DFT results

silver cadmium aluminum sulfide (AgCd₂AlS₄) (I4̄2m, tetragonal), V_S; the study of a defect in DD-RSH-CAM (with r2SCAN's lattice and size correction); donor level below the CBM (DD-RSH-CAM) 1.53 eV; defect acceptor level above the VBM (DD-RSH-CAM) 3.14 eV; energy distance from the anion vacancy's deepest charge transition level to the closer band edge with the DD-RSH-CAM hybrid functional 1.53 eV
copper aluminum tin telluride (CuAl₃₁Sn₁₆Te₁₆) (P2, monoclinic); HSEsol; calculated fundamental gap including spin–orbit effects 0.60 eV; ρ_calc 4.28 g cm⁻³; decomposition energy (negative if stable) 94 meV atom⁻¹
yttrium germanide (Y₃Ge₄) (Cmcm, orthorhombic); r2SCAN meta-GGA; elongation of the Wulff polyhedron 1.04; flatness of the equilibrium crystal shape 1.05; largest {hkl} Wulff area fraction 23 %; mean surface energy of the equilibrium morphology 1.03 J m⁻²; formation energy E_f of 5 nm NPs -0.689 eV/atom; Wadell sphericity of the Wulff polyhedron 0.95
Cs2Li3WAs3Se (Pc); r2SCAN meta-GGA; shear modulus of elasticity 15 GPa; Young's modulus E 37 GPa
NaBiS2 (C2/m); r2SCAN+rVV10; net magnetization 0.00 Bohr magnetons per atom
palladium germanide (Pd₅Ge₃) (C2/c, monoclinic); r2SCAN meta-GGA; compression modulus 147 GPa
GdSn2TaV8O28 (P-1); r2SCAN meta-GGA (remark: the magnetic order is undecided); net magnetization 0.17 Bohr magnetons per atom
thallium thorium telluride (Tl₂ThTe₃) (Fddd, orthorhombic), (102) surface plane; r2SCAN+rVV10; γ_surf 0.43 J m⁻²
SbO(AsO₄) (Pnma, orthorhombic); HSE06 hybrid DFT; calculated electronic band gap 3.38 eV
(0001)-oriented rosiaite-type strontium metaantimonate surface; r2SCAN+rVV10; γ_surf 1.06 J m⁻²
CaBi₂O(BO₃)₂ (Pnma, orthorhombic); DD-RSH-CAM with spin-orbit coupling; calculated lowest direct band-to-band transition energy minus band gap in DD-RSH-CAM 0.00 eV
(133̄)-oriented β-lithium metatitanate surface (C2/c, monoclinic); r2SCAN meta-GGA; ionization energy 6.20 eV
Ni₆RuZn intermetallic (Fm3̄m, cubic); r2SCAN meta-GGA; maximum local magnetic moment 1.44 μB; μ_0M_s 0.68 T; Fermi-level spin polarization magnitude 49 %; magnetic energy difference ΔE = E_other − E_FM (lowest-energy other order) 37.4 meV per magnetic atom
(102)-oriented Ca₂ZnGe₂O₇ surface (P4̄2₁m, tetragonal); r2SCAN meta-GGA; γ_surf 0.95 J m⁻²
ilmenite-type CuVO₃ (R3̄, rhombohedral); r2SCAN+U; ρ_calc 5.47 g cm⁻³
chalcopyrite CdSiAs2 (I-42d), (110) surface, against: TiO2; HSE06, with the vacuum from r2SCAN+rVV10; HSE06 depth of the valence band maximum below the vacuum level 5.30 eV; electron affinity χ calculated with HSE06 3.79 eV; vs observed: CdSiAs2 (chalcopyrite, I-42d): electron affinity = 3.85 eV
Ba₈O₇(O₂) (I4/mmm, tetragonal); r2SCAN meta-GGA; donor level depth E_C − E_D (hydrogenic model) 2.3 meV; donor Bohr radius 33.8 Å; static relative permittivity ε_r screening a point charge 94.0
calcium yttrium oxide (CaY₂O₄) (Pnma, orthorhombic); r2SCAN meta-GGA; calculated electronic band gap 4.25 eV
Ag8Cd3MnGe4Te8Se8 (C2); r2SCAN+rVV10; atomic volume 28.4 Å^3/atom
palladium silver telluride (Pd₁₁Ag₂₄Te) (Cm, monoclinic); r2SCAN meta-GGA; compression modulus 119 GPa
lithium tantalum nitride (Li₇Ta₁₁N₁₆) (P2/m, monoclinic); r2SCAN meta-GGA; ρ_calc 11.28 g cm⁻³; decomposition energy (negative if stable) 37 meV atom⁻¹; cohesive energy E_c 6.42 eV/atom; total density of states (TDOS) at E_F 0.17 per eV per atom
Ba₆Ag₅ intermetallic (Immm, orthorhombic); r2SCAN meta-GGA; shear modulus of elasticity 10 GPa; Young's modulus E 26 GPa
actinium ruthenium germanide (AcRu₂Ge₂) (P4/nmm, tetragonal), (100) surface plane; r2SCAN meta-GGA; γ_surf 1.37 J m⁻²
zinc indium oxide (Zn₁₅In₂O₁₈) (Amm2, orthorhombic); r2SCAN meta-GGA; shear modulus of elasticity 40 GPa; Young's modulus E 111 GPa
L21 Ni₂ZnGe; OFR2; ρ_calc 9.08 g cm⁻³; total density of states (TDOS) at E_F 0.46 per eV per atom
barium gadolinium oxide (BaGd₂O₄) (Pnma, orthorhombic); r2SCAN meta-GGA; ρ_calc 7.57 g cm⁻³; decomposition energy (negative if stable) -32 meV atom⁻¹; cohesive energy E_c 6.54 eV/atom
lutetium magnesium hafnium nitride (Lu₂MgHfN₄) (I4/mmm, tetragonal); an optimally tuned hybrid (PBE-based, with a spin-orbit correction); calculated difference between the minimum direct gap and the fundamental gap with the optimally tuned hybrid functional 0.00 eV
Ti₂HSe (P4/nmm, tetragonal); r2SCAN+rVV10; ρ_calc 5.22 g cm⁻³; decomposition energy (negative if stable) 56 meV atom⁻¹; cohesive energy E_c 4.56 eV/atom; total density of states (TDOS) at E_F 0.33 per eV per atom
NiPt₆Ga₂ intermetallic (C2/m, monoclinic); r2SCAN meta-GGA; atomic volume 14.6 Å^3/atom
sodium tantalum tungsten nitride (Na₃Ta₃W₈N₁₆) (R3̄m, rhombohedral); r2SCAN+rVV10; ΔE_f -0.75 eV/atom
calcium metatantalate (Pbcn, orthorhombic); HSE06 hybrid DFT; calculated electronic band gap 6.03 eV; vs observed: CaTa2O6 (phase not stated): band gap = 4.0 eV
Ba₂PtGeBN (Imm2, orthorhombic); r2SCAN+rVV10; ρ_calc 6.61 g cm⁻³; decomposition energy (negative if stable) 88 meV atom⁻¹; cohesive energy E_c 5.24 eV/atom; total density of states (TDOS) at E_F 0.35 per eV per atom